Calculated properties

zinc-blende cadmium telluride, point defect W_Cd, in its lowest form at each charge; DD-r2SCAN (remark: not checked against measurements); isotropic principal value of the elastic dipole (positive if it expands the crystal) (charge +2, Fermi level at the valence band top) 1.8 eV